First-principles data

compound; system; functional; remark; result
Ru(0001) whose terrace holds 4.0 Cl atoms per nm²; etch step *RuO3 + *Cl → RuO3Cl(g) (the Ru is an adatom, and takes Cl from the terrace), 1.01 nm² slab cell; RPBE//r2SCAN+rVV10; "not checked against measurements; a higher saddle may lie on the way; a lower path may exist; a structure isn't fully relaxed"; E_act 0.90 eV
(111) surface of silicon with one H atop every top-layer Si atom; etch step (*Si)SiH3 + H2O(g) → *SiH + SiH3(OH)(g) (H2O breaking the last Si-Si back bond), 1.15 nm² slab cell; r2SCAN+rVV10; this method missed its lab check on barriers; "E_a from the adsorbed state 1.39 eV; apparent activation barrier relative to the separated reactants 1.26 eV; backward barrier from the adsorbed product state 1.95 eV; overall activation barrier including product desorption (maximum energy increase from any state to a subsequent one) 1.39 eV"